{"compound": "Ti3CN2", "space_group": "C2/m", "system": "neutral antisite nitrogen on the carbon sublattice, 30-atom cell, chemical potentials of the pure elements", "method": "PET-MAD-S 1.6 (machine-learned potential)", "formation energy [eV]": -1.75}
{"compound": "antifluorite sodium telluride(110)", "system": "film thickness 10.2 Å", "method": "rSCAN", "remark": "doubtful: it includes the strain energy of another functional's geometry", "specific surface energy [J m⁻²]": 0.31}